DD-r2SCAN predicts that substitutional Cu on the Si site in 3C-SiC (F-43m) (net spin 3 μB at charge 0 and 2 μB at charge -1) (remark: the spin is unsure; the carrier changes its orbital on the way; such barriers missed their lab check, and real ones can be far lower) has an activation barrier for capture of an electron at charge 0, Marcus model of 0.62 eV and a Marcus hole-capture barrier, q = -1 of 1.46 eV.

HISS gives the complex formed by substitutional Ti on the Hf site and interstitial H in baddeleyite-type HfO2 (net spin 0 μB at charge -1 and 1 μB at charge -2, in a metastable form at charge -2) (remark: one charge is never the lowest (negative U); the pair isn't bound at some charges; other motions may carry the capture; one vibration describes it poorly; the host also self-traps holes; such barriers missed their lab check, and real ones can be far lower) a Marcus hole-capture barrier, q = -2 of 1.50 eV.